Compound  System  Method  Remark  Enthalpy of mixing from the two-dimensional end members CoBr₂ and ZnBr₂ of the same structure type [meV per atom]
Co₃ZnBr₈  2D form  PET-OMat-S (machine-learned potential)  doubtful: the cell and its end members may not have kept one structure  -0.070